Simulation summary

With DFT-PBEsol, we obtain for Ta3Au in P4/mmm, no. 123 an electronic DOS in a window of about ±0.4 eV centered on the Fermi energy of 0.875 states/eV per atom.
Calculations on Ti2Co4IrPt in P4/mmm, no. 123 (m/n superlattice, m = 1, n = 1) with DFT (LDA) yield an electronic DOS in a window of about ±0.4 eV centered on the Fermi energy of 1.059 states/eV per atom.
Calculations on a 2D sheet of InGaSe2 (bilayer, 180° twist, Se above a hollow site) with r2SCAN+D3(BJ) yield a bilayer binding energy of 0.247 J/m2.
Calculations on AlB2-type lutetium diboride in P6/mmm, no. 191 with SevenNet-0 (machine-learned potential) yield a compression modulus of 162 GPa.
With DFT-r2SCAN, we obtain for CuNiAlB2 in Cmmm, no. 65 (m/n superlattice, m = 2, n = 2) a mean bond length at the Cu site for 6-fold coordination of 2.388 Å.
Calculations on TiSnS4 in Imma, no. 74 (m/n superlattice, m = 1, n = 1) with DFT (LDA) (remark: doubtful: it includes the strain energy of another functional's geometry) yield a formation energy per atom of -0.89 eV/atom.
Calculations on Ir3Rh3Sn2 in R-3m, no. 166 (m/n superlattice, m = 1, n = 1) with LAK (remark: doubtful: it includes the strain energy of another functional's geometry) yield a formation energy per atom of -0.07 eV/atom.
Calculations on Ti3Sn in Pm-3m, no. 221 with DFT-r2SCAN yield a formation energy per atom of -0.30 eV/atom.
Calculations on VMoGe4 in Cmme, no. 67 (m/n superlattice, m = 2, n = 2) with r2SCAN+SOC yield a V/N of 14.8 Å3/atom.
With WC, we obtain for delta′-niobium mononitride in P6_3/mmc, no. 194 an electronic DOS in a window of about ±0.4 eV centered on the Fermi energy of 0.220 states/eV per atom.
Calculations on Y3TiO in Pm-3m with BEEF-vdW (remark: doubtful: it includes the strain energy of another functional's geometry) yield a formation energy per atom of -1.03 eV/atom.
With rVV10, we obtain for vanadium ditelluride in P-3m1, no. 164 a C13 of 24.99 GPa, a C33 of 40.83 GPa, a C44 of 16.70 GPa, a maximum local spin moment of 1.356 Bohr magnetons and a Poisson's ratio νH in the Hill approximation of 0.380.